Compound  Symmetry  Case  Method  Remark  Result
SiH2SiH2 adsorbed on Si-terminated Mo3Si(110) precovered with 5.9 O per nm²  -  1.35 nm² cell  rev-vdW-DF2  this method missed its lab check on clean surfaces; an adsorbate has partly split  formation energy (reference species: SiH<sub>4</sub>(g), H<sub>2</sub>(g)) -1.47 eV; change in adsorbate binding energy from the clean surface (positive = weakened, negative = strengthened) 0.38 eV
NiSi2  Fm-3m  interstitial Re  r²SCAN  not checked against measurements  dissolution energy of Re, referenced to bulk Re 1.13 eV
monoclinic HfO<sub>2</sub>(001) hydroxylated to 7.6 bridged OH groups/nm²  -  surface O atom (bonded to 2 Hf, and to Ta of the adsorbate; 0.1 Å below the adsorbate-free surface's top heavy atom) beside the adsorbed product of the step O-H* + Ta(NMe2)5 → O-Ta(NMe2)4* + HNMe2, 0.95 nm⁻² coverage  r2SCAN on r2SCAN+rVV10 geometries  the product may have lower forms  ground-state Bader charge of O -1.24 e; net Bader charge of the core-ionized oxygen atom, core-hole charge included -0.77 e
Si(100)(2×1) with every dimer capped by OH on one atom and H on the other, the OH groups all on the same side of the row  -  recoil ejection of H from the surface, PKA: H with 1 H–Si bond to the surface, depth from topmost atom: 0.64 Å, E<sub>PKA</sub> = 3.692 eV, direction: outward normal, cell: 1.18 nm², temperature: 0 K, one trajectory  r2SCAN molecular dynamics  -  potential energy gain after 2.14 fs 1.08 eV; potential energy gain after 4.92 fs 2.43 eV; potential energy gain after 9.04 fs 3.07 eV; potential energy gain after 14.85 fs 3.34 eV
splitting of surface-bound (CH3)2NNH2 into surface-bound CH3N(CH2)NH2 and H on the rhodium (111) surface already carrying 1.9 cyclopentadienyl ligands per square nanometer  -  A = 1.57 nm²  rev-vdW-DF2  this method missed its lab check on clean surfaces' barriers  E<sub>TS</sub> − E<sub>IS</sub>, with the adsorbed reactant as initial state 0.72 eV
adsorbate-free InAs(001)-β2(2×4)  -  reaction H2S(g) → SH* + H* (dissociative adsorption) at the two atoms of one dimer (bare As and bare As), for a top dimer in a 2.96 nm² periodic cell  transition-state theory on r2SCAN+rVV10  this method missed its lab check on barriers; the saddle may be that of another motion  log10 of the number of barrier crossings per second per free site from the gas at 1 Torr, 400 °C -2.4; log10 of the number of barrier crossings per second per free site from the gas at 1 Torr, 550 °C -1.5; log10 of the number of barrier crossings per second per free site from the gas at 1 Torr, 700 °C -0.9; log₁₀ of the first-order rate constant for crossing the barrier from an intermediate, in s⁻¹, at 400 °C 1.6; log₁₀ of the first-order rate constant for crossing the barrier from an intermediate, in s⁻¹, at 550 °C 3.5; log₁₀ of the first-order rate constant for crossing the barrier from an intermediate, in s⁻¹, at 700 °C 4.8
Y<sub>2</sub>O<sub>3</sub> (amorphous)  -  reaction Y-O + NH3 → Y-NH2 + H-O of one molecule with one Y-O bond, at one 2.12 Å bond picked for a low transition state, with the attacked Y bonded to 5 O, and the leaving O to 4 Y at angles of 96°, 98° and 160° to the bond, at the transition state  r2SCAN+rVV10  a learned potential made the glass; other bonds change too; the attacked bond doesn't fully break  imaginary frequency ν‡ with the rest of the glass network frozen 692 1/cm; d(Y–O) between the attacked and leaving atoms 2.36 Å; distance from the molecule-derived N to the attacked Y site 2.61 Å; separation between the incoming molecule's N and the transferred H 1.24 Å; leaving O–transferred H separation 1.29 Å
Co(CH<sub>2</sub>CHCH<sub>2</sub>)(CO)<sub>3</sub>* + H* → Co(CO)<sub>3</sub>* + CH<sub>3</sub>CHCH<sub>2</sub>* reaction on Co/Si-terminated CoSi(100) predosed to 15.4 H per nm²  -  1.56 nm² of surface per periodic cell  r2SCAN+rVV10//rev-vdW-DF2  the same calculation in rev-vdW-DF2 missed its lab check on clean surfaces' barriers; an adsorbed state may be short-lived; the barrier may be too low, as DFT didn't follow the whole path; only an estimate, as no saddle converged; the slab's lower magnetic state isn't used; further bonds break past the saddle  activation energy E<sub>a</sub> (reference: reactants adsorbed separately) 1.20 eV